We ran HSE03 on a gold substitutional on rhodium (next to 5 Pt and 7 Rh) in monoclinic Rh7Pt5 (C2/m) (on 1 of 21 sublattice sites) and found that its near-Fermi-level density of states (DOS, window half-width ≈ 0.4 eV) is 1.197 states/eV per atom.